Formula & System & Method & Remark & Adsorption energy difference from the bare surface (positive if weaker) [eV] \\
\hline
Co(acac)2 adsorbed on Si-terminated CoSi2(111) precovered with 5.4 Cl per nm² & 1.49 nm² cell, acac: acetylacetonate & r2SCAN+rVV10//rev-vdW-DF2 & the same calculation in rev-vdW-DF2 missed its lab check on clean surfaces; may be bound too weakly, as this method favours another spin; it binds differently on the clean surface & 0.32 \\
CHOH(ads) on C$_{6}$H$_{6}$-precovered Mo(321) with a C$_{6}$H$_{6}$ areal density of 1.2 × 10^14 cm⁻² & 1.67 nm² of surface per periodic cell & rev-vdW-DF2 & this method missed its lab check on clean surfaces; the clean surface's cell may differ in width & 0.05 \\
SiH3N(CH3)2 adsorbed on Si-terminated tetragonal MoSi2(112) precovered with 3.6 (Cp) per nm² & 1.65 nm² of surface per periodic cell & RPBE//rev-vdW-DF2 & the same calculation in rev-vdW-DF2 missed its lab check on clean surfaces; the search may have missed a lower arrangement of the layer; the clean surface's cell may differ in width; it binds differently on the clean surface & 0.58 \\
H$_{2}$O on Cp-precovered Ru(0001) (1.9 Cp/nm²) & 1.59 nm² of surface per periodic cell & rev-vdW-DF2 & this method missed its lab check on clean surfaces; the clean surface's cell may differ in width & 0.10 \\
NH$_{2}$NH on Rh(111) with 1.9 preadsorbed MeCp ligands per nm² & 1.57 nm² of surface per periodic cell & r2SCAN+rVV10//rev-vdW-DF2 & the same calculation in rev-vdW-DF2 missed its lab check on clean surfaces; the slab's lower magnetic state isn't used; the clean surface's cell may differ in width & 0.40 \\
AlH(CH3)2 adsorbed on Al-terminated γ-TiAl(110) precovered with 3.7 CH3CH(CH3)O per nm² & 1.37 nm² cell & RPBE//rev-vdW-DF2 & the same calculation in rev-vdW-DF2 missed its lab check on clean surfaces; an adsorbed state may be short-lived; the search may have missed a lower arrangement of the layer; it binds differently on the clean surface & 0.61 \\
CH$_{3}$-precovered (5.6 nm⁻²), Al-terminated RuAl(100) with adsorbed Ru(CO)$_{4}$ & 1.07 nm² of surface per periodic cell & optB88-vdW//rev-vdW-DF2 & the same calculation in rev-vdW-DF2 missed its lab check on clean surfaces; the layer rearranges into a higher form than its reference, and a lower one may exist; it may split as it lands & 1.39 \\
HI adsorbed on Al/Ni-terminated NiAl(110) precovered with 7.5 I per nm² & 0.94 nm² cell & RPBE//rev-vdW-DF2 & the same calculation in rev-vdW-DF2 missed its lab check on clean surfaces; an adsorbed state may be short-lived; it binds differently on the clean surface & -0.01 \\
SiH4 adsorbed on Si-terminated TaSi2(10-12) precovered with 15.7 F per nm² & 1.53 nm² cell & r2SCAN+rVV10//rev-vdW-DF2 & the same calculation in rev-vdW-DF2 missed its lab check on clean surfaces; the surface itself rearranges; the layer rearranges into a lower form than its reference; an adsorbed state may be short-lived; it may split as it lands; the layer has a lower arrangement that the search missed; the search may have missed a lower arrangement of the layer; may include a further rebuilding of the surface; the clean surface was searched harder than the layer; it binds differently on the clean surface & 0.62 \\
N(CH$_{3}$)$_{2}$-precovered (3.7 nm⁻²), Si-terminated Mo$_{3}$Si(110) with adsorbed SiH$_{2}$I & 1.35 nm² of surface per periodic cell & r2SCAN+rVV10//rev-vdW-DF2 & the same calculation in rev-vdW-DF2 missed its lab check on clean surfaces; an adsorbed state may be short-lived; the search may have missed a lower arrangement of the layer & 0.04 \\
SiH2I2 adsorbed on Si-terminated C54-TiSi2(111) precovered with 3.7 N(CH3)2 per nm² & 1.36 nm² cell & r2SCAN+rVV10//rev-vdW-DF2 & the same calculation in rev-vdW-DF2 missed its lab check on clean surfaces; it may split as it lands; a pose with a barely broken bond is lower; an adsorbed state may be short-lived; it binds differently on the clean surface & 0.05 \\
H2 adsorbed on Ru/Si-terminated CsCl-type RuSi(110) precovered with 14.4 H per nm² & 0.97 nm² cell & RPBE//rev-vdW-DF2 & the same calculation in rev-vdW-DF2 missed its lab check on clean surfaces; it binds differently on the clean surface & 0.14 \\